Computed values

revPBE run on ZnSe, (110) slab, 5.9 Å film finished: ionization energy = 5.5 eV; vs lab value: ionisation energy = 6.82 eV ((110) face, photothreshold)
DFT-PBEsol run on skippenite (Bi2Se2Te), two-dimensional (2D) nanosheet, 2 layers finished: ionization energy = 5.4 eV
HSE06@PBE run on Mg2ZnO3 in C2/m, (010) surface, 13.6 Å film finished: ionization energy = 6.5 eV
DFT (LDA) run on MoSeTe, neutral tellurium vacancy defect (VTe) in a sheet, 36-atom cell (remark: doubtful) finished: ionization energy = 5.6 eV
DFT-r2SCAN run on LiZnP, (110) slab, about 14 Å thick, with Cu for the outermost Li finished: ionization energy = 4.8 eV
DFT-PBEsol run on InGaZnO4 in R3m, rhombohedral, (11-20) slab, 5.0 Å film finished: ionization energy = 5.9 eV
DFT-PBEsol run on Hg2ZnTe3 in Imm2, (010) surface, 13.8 Å film finished: ionization energy = 5.0 eV
DFT-r2SCAN run on SiGe in C2/m, monoclinic, (100) slab, 12.8 Å film, hydrogen-capped finished: ionization energy = 4.7 eV
RPBE run on Sb2S3, two-dimensional (2D) nanosheet finished: ionization energy = 5.4 eV
DFT (LDA) run on GeSb2SeTe3 in R3m, rhombohedral, two-dimensional (2D) nanosheet, 2 layers (remark: doubtful: the k-points may have missed a band edge, or a crossing of bands) finished: ionization energy = 3.8 eV
DFT (LDA) run on KAlTi2O6 in Amm2, (110) surface, 4.3 Å film finished: ionization energy = 6.6 eV
DFT-PBE run on ilmenite-type LiTaO3, (0001) slab, 9.7 Å film finished: ionization energy = 6.8 eV
DFT-r2SCAN run on wurtzite InAs, (10-10) slab, 7.4 Å film finished: ionization energy = 5.1 eV; vs lab value: InAs (F-43m): ionisation energy = 5.3 eV (photoemission threshold)
DFT-PBEsol run on Li2PdH4 in I4/mmm, tetragonal, (101) slab, 11.0 Å film finished: ionization energy = 5.6 eV
PBE+D3(BJ) run on BiSbSe2Te in R3m, rhombohedral, two-dimensional (2D) nanosheet, 3 layers finished: ionization energy = 5.2 eV
PW91 run on BaCaF4 in R-3m, rhombohedral, (11-20) slab, 6.2 Å film finished: ionization energy = 6.3 eV
PBE0@PBE run on alpha-LiAlO2 in R-3m, rhombohedral, (11-20) slab, 5.6 Å film finished: ionization energy = 7.6 eV
DFT-PBE run on HfTiO4 in C2/m, monoclinic, (100) slab, 6.1 Å film finished: ionization energy = 5.6 eV
DFT-PBEsol run on In3GaN4 in Cm, monoclinic, (010) slab, 3.4 Å film finished: ionization energy = 5.4 eV
DFT-PBEsol run on K4NaCl5 in Immm, orthorhombic, (010) slab, 9.2 Å film finished: ionization energy = 6.2 eV
HSE06@PBE run on cubic SrF2 in Fm-3m, (311) surface, 5.3 Å film finished: ionization energy = 8.0 eV; vs lab value: SrF2 (Fm-3m): ionisation energy = 10.96 eV (printed as work function, Fermi energy plus half the gap)
DFT-PBE run on HfZrPt2Se8, two-dimensional (2D) nanosheet finished: ionization energy = 5.5 eV
DFT-PBE run on SnSi3 in Fmm2, (010) surface, 9.6 Å film, hydrogen-capped finished: ionization energy = 4.5 eV
r2SCAN+rVV10 run on Ga3AlN3P in Cm, monoclinic, (010) slab, 6.7 Å film finished: ionization energy = 5.6 eV